DFT results

Ti3V (Cmcm), (010) surface, 8.4 Å film by DFT-r2SCAN => work function Φ 3.80 eV
SrRhGa3 (I4mm), (100) surface, 10.8 Å film by rev-vdW-DF2 => work function Φ 3.79 eV
(001) intermetallic SrAgBi surface (P4/nmm), slab thickness = 15.0 Å by HSE03 => work function Φ 2.60 eV
Ni3Si4 (nickel silicide) (C2/m), (010) surface plane, slab thickness = 9.0 Å by DFT-HSE06 => work function Φ 4.97 eV
(101) intermetallic ZrTiAg surface (P4/nmm), slab thickness = 9.7 Å by DFT (LDA) => work function Φ 4.05 eV
(10-10) intermetallic YbNiAl surface (P-62m), slab thickness = 22.8 Å by r2SCAN+rVV10 => work function Φ 3.00 eV
MnNi2Cu (I4/mmm), (100) surface, 5.4 Å film by DFT-PBEsol => work function Φ 4.75 eV
TaAlSi (tantalum aluminum silicide), (0001) film, ≈11 Å thick, Al → Ge substitution at the outermost Al sites by DFT-r2SCAN => work function Φ 4.12 eV
In2GeSTe2 (I4mm), (110) surface, 11.8 Å film by SG4 => work function Φ 4.07 eV
(100) intermetallic Sr2CaAu2 surface (P4/mbm), slab thickness = 12.1 Å by BLYP => work function Φ 1.30 eV
HfNiP (hafnium nickel phosphide) (Pnma), (010) surface plane, slab thickness = 7.3 Å by DFT-PBEsol => work function Φ 4.17 eV
(100) intermetallic YZn2Ga2 surface (I4/mmm), slab thickness = 6.1 Å by DFT (LDA) => work function Φ 4.47 eV